First-principles data

[r2SCAN on HSE06 geometries] monoclinic hafnia, Si(Hf)-Sc(Hf) associate, charge 0, spin 1/2, about C1 symmetry, nucleus: Hf with 7 O at 2.02 to 2.33 Å, 3.54 Å from the atom with the most spin (remark: a lower, rearranged state exists): net spin on the atom (in its Voronoi cell) = -0.001 electrons